Computed values

Al,Ti-codoped t-ZrO2 (P42/nmc) with 12.5% Al and 6.25% Ti on the cation sublattice and 3.12% of O sites vacant for charge compensation, stress-free, one quasi-random Zr26Al4Ti2O62 cell
functional: DFT (LDA)
remark: not checked against measurements
shortest edge of the pseudocubic cell: 4.989 Å
middle edge of the pseudocubic cell: 5.009 Å
longest edge of the pseudocubic cell: 5.122 Å

antipolar orthorhombic Pbca Hf0.5Zr0.5O2 with a cerium cation fraction of 25%, stress-free, one quasi-random Hf12Zr12Ce8O64 cell
functional: DFT-PBEsol
shortest edge of the pseudocubic cell: 5.135 Å
middle edge of the pseudocubic cell: 5.165 Å
longest edge of the pseudocubic cell: 5.295 Å